DFT results

When a complex of the oxygen self-interstitial and silicon substituting for yttrium in cubic Y2O3 (charge -1, C1 symmetry, local vibrational mode: the 2nd highest of 5 found about its light atoms) is calculated with DFT (r2SCAN) (remark: its lab check passed, but had no case like this), the isotope shift of the harmonic wavenumber (³⁰Si in place of ²⁸Si at the defect's Si) is -12.6 cm-1.
We ran DFT (r2SCAN) on the (110) face of tantalum nitride (TaN) (#225) (Ta atom 1.05 Å deep on the N-ended face of a relaxed 15.5 Å slab (1×1 cell) cleaved through a shared plane, other face Ta-ended) (remark: in r2SCAN the structure is unstable, or nearly so, even before it's strained; may depend on the slab's thickness; r2SCAN probably overstates the clean faces' magnetism; the clean faces are a reconstruction, which may need heat to form; the slab may have begun to change phase, so it may depend on the thickness; the slab has begun to turn into another phase) and found that its outward displacement from the bulk site is 0.35 Å, its lateral displacement from the bulk site is 0.09 Å, its Bader charge is 2.48 e and its shortest Ta-N distance is 1.878 Å.
When the reaction Zr* + 4 F* + 2 HBr(g) → Zr vacancy + ZrF2Br2(g) + 2 HF(g) at a top Zr atom (originally bonded to 6 F; already out on the surface, 6.4 Å from its lattice site) on fluorinated (-111) facet of m-ZrO2 carrying 18.0 F per square nanometre (reconstructed surface, 1.33 nm² cell) is calculated with rev-vdW-DF2//r2SCAN+rVV10 (remark: r2SCAN+rVV10 missed its lab check on which materials etch; the surface has many rebuilt forms, and lower ones may exist; the surface is metastable, as it has a lower form), the overall reaction energy per atom removed is 2.46 eV.
When wurtzite ZnS doped with 41.7% Cd on the cation sites (stress-free, single Zn28Cd20S48 special quasirandom structure, collective polarization reversal through the hexagonal-BN-like intermediate) is calculated with r2SCAN+rVV10 (remark: not checked against measurements), the switching barrier is 273.3 meV per formula unit, the energy of the reversed state relative to the start, with the dopants left in place is -0.3 meV per formula unit and the spontaneous polarization (half the charge switched along c) is 59.4 μC/cm².